Simulation summary

- WTa3 (P4/mmm): r²SCAN average volume per atom 17.4 Å³/atom
- cubic BaF₂, +2.4% uniaxial strain along [001], other dimensions held: WC E_strained − E_unstrained 3.241 meV/atom, axial stress under uniaxial loading (tensile positive) 2.168 GPa
- trigonal BAlPSb (No. 156): GGA-PBEsol single-crystal elastic constant C13 33.87 GPa, single-crystal elastic constant C33 224.1 GPa, single-crystal elastic constant C44 41.01 GPa, polycrystalline Poisson's ratio ν (Hill average) 0.237, HV (empirical estimate) 8.762 GPa, longitudinal wave speed cL in a polycrystal 6.416 km/s
- tetragonal TiTaWC₃ (No. 107): GGA-PBEsol (remark: without LO-TO splitting) highest phonon wavenumber at q = 0 (without LO–TO splitting) 712 cm⁻¹
- AuAg2In (P-3m1): GGA-PBEsol elastic Debye temperature θD 165.0 K
- B3N2P (I-4m2), -1% biaxial strain in the (100) plane: GFN1-xTB (tight binding) theoretical bandgap energy 3.23 eV
- rhombohedral ZrMoSi₂ (No. 166), on the lattice of ZrTaSi2: GGA-PBE theoretical bandgap energy 0.00 eV
- chalcopyrite AgAlTe₂: GGA-PBEsol enthalpy of formation -0.30 eV atom⁻¹